r2SCAN+rVV10 gives WTe (P63/m) a D_calc of 9.48 g/cm³, a decomposition energy ΔEd (compound minus competing phases) of 55 meV atom⁻¹, a cohesive energy of 5.48 eV atom⁻¹ and a DOS at the Fermi level of 0.55 per eV per atom.

r²SCAN predicts that GaAl3 (Pm-3m) has an E_form of 0.06 eV atom⁻¹.

r2SCAN+rVV10 predicts that NiNb8PTe8 (No. 12) (remark: the magnetic order is undecided) has a magnetization M of 0.08 Bohr magnetons per atom.

G0W0 from r2SCAN gives NaSc2AsS2 (No. 160) (start: r²SCAN, carriers: electrons) a G0W0 electron effective mass along the lightest direction of 0.39 mₑ, a me* (G0W0, heaviest direction) of 3.33 mₑ, an assured electron density-of-states effective mass (G0W0) of 2.04 mₑ, a G0W0 Fermi surface complexity factor for electrons of 7.1 and an assured electron complexity factor (G0W0) of 7.1.